Within r2SCAN+rVV10//rev-vdW-DF2, BCl2 adsorbed on the Ru (0001) facet (remark: the same calculation in rev-vdW-DF2 missed its lab check; some starts fell apart, so it may be short-lived) is found to have a formation energy taking HCl(g), BH3(g) and H2(g) as reference states of -3.55 eV. gaseous CF3CH=CHCF3 (name: (E)-1,1,1,4,4,4-hexafluoro-2-butene) was studied in binary-encounter-Bethe (BEB) theory on Hartree-Fock orbitals with an ωB97M-V threshold (remark: not checked against measurements), where its total cross section for ionization by electron impact at 12 eV equals 0.00773 Å², its total cross section for ionization by electron impact at 15 eV equals 0.268 Å², its total cross section for ionization by electron impact at 20 eV equals 1.10 Å², its total cross section for ionization by electron impact at 30 eV equals 4.38 Å², its total cross section for ionization by electron impact at 50 eV equals 8.60 Å² and its total cross section for ionization by electron impact at 70 eV equals 10.5 Å².